With DFT (PBEsol), we obtain for W3Si4 (I4/mmm) (remark: without LO-TO splitting) a highest optical phonon frequency at Γ of 439 1/cm.
Calculations on CsRbAu2O4 (Amm2) (at 3 GPa) with DFT (PBEsol) (remark: without LO-TO splitting) yield a highest optical phonon frequency at Γ of 617 1/cm.
With MACE-MPA-0 (machine-learned potential), we obtain for Pd2In3 (P-3m1) (uniaxially strained by +2.4% along [0001], zero transverse strain) (remark: without LO-TO splitting) a highest optical phonon frequency at Γ of 147 1/cm.
With HSE06 hybrid DFT, we obtain for alpha′-Ag3In (Pm-3m) (+1.8% shear strain between [110] and [001]) (remark: without LO-TO splitting) a highest optical phonon frequency at Γ of 146 1/cm.